{"formula": "Mo((CH3)3CN)2(N(CH3)2)2(NH) adsorbed on Mo/N-terminated β-Mo2N(001)", "xc": "rev-vdW-DF2", "d_min(Mo–N), adsorbate Mo to surface N [Å]": 2.39, "shortest bond between an Mo atom of the adsorbate and an Mo atom of the surface [Å]": 3.28, "d_min(N–Mo), adsorbate N to surface Mo [Å]": 1.97, "length of the longest C-C bond within the adsorbed species [Å]": 1.55, "largest Mo-N bond length inside the adsorbate [Å]": 2.23, "largest C-N bond length inside the adsorbate [Å]": 1.50}